Computed values

Within r2SCAN+U, RbTl2MoF6 [P21/c] is found to have a volume of 20 Å³/atom.
Within DFT (r2SCAN), Ti3NbMn2 [P4/mmm] is found to have a site moments (Mn) of 1.38 μB.
Sc₃Ru₂Rh [P4/mmm, #123] was studied in DFT (r2SCAN), where its plasma frequency equals 6.10 eV, its rms Fermi velocity equals 6.64 ×10⁵ m/s, its resistivity times mean free path equals 9.36 ×10⁻¹⁶ Ω m², its lowest plasma frequency equals 5.92 eV, its highest plasma frequency equals 6.19 eV and its resistivity times mean free path along best axis equals 8.93 ×10⁻¹⁶ Ω m².
Within DFT (r2SCAN), LiTlZnS₂ [I4̄m2, #119] is found to have a computed band gap of 2.2 eV.
YAg₃F₇ [Cm, #8] was studied in DFT (r2SCAN), where its states at the Fermi level equals 0.46 per eV per atom.
Within DFT (r2SCAN), ordered Au₃In₀.₇₅Ga₀.₂₅ [P4/mmm, #123] is found to have an interband ε2 (3 eV) of 7.2 and an interband ε2 (5 eV) of 5.1.
Within r2SCAN+rVV10, C₉H₇BrO₂ [P1, #1] is found to have an energy above hull of 306 meV/atom, a cohesive energy of 5.01 eV/atom and a density of 2.00 g/cm³.
Within r2SCAN+rVV10, Tl₃Bi₂PuSe₆ [C2/m, #12] is found to have an electron density of states mass of 0.60 m_e, an effective density of conduction states at 300 K of 1.2e+19 per cm³, a distance to the next conduction band of its spin of 0.18 eV, a hole density of states mass of 17 m_e, an effective density of valence states at 300 K of 1.7e+21 per cm³ and a distance to the next valence band of its spin of 0.08 eV.